Calculated properties

C₁₂H₁₄N₄O₅ (P1̄) by r2SCAN+rVV10 → ΔHf -0.4 eV atom⁻¹
GeIn₃Sr₄ (Pmm2) by r2SCAN meta-GGA → shear modulus μ 21.1 GPa, elastic modulus 51.9 GPa, Poisson's ratio 0.23, volumetric mass density 4.65 g/cm^3, incompressibility K 31.9 GPa, universal anisotropic index 0.51